Pb3ZrTi2O9 in Cm, monoclinic, mobile electrons
functional: HSE06 + spin-orbit coupling
thermopower at 300 K for a doping level of 1e+18 cm⁻³: -540 μV K⁻¹
thermopower at 300 K for a doping level of 1e+19 cm⁻³: -349 μV K⁻¹
thermopower at 300 K for a doping level of 1e+20 cm⁻³: -192 μV K⁻¹
thermopower at 300 K for a doping level of 1e+21 cm⁻³: -62 μV K⁻¹

CdSeO4 in Pmn2_1, orthorhombic
functional: r2SCAN meta-GGA
E_hull: 8 meV atom⁻¹
cohesive energy (E_coh): 3.48 eV/atom
ρ: 5.23 g/cm³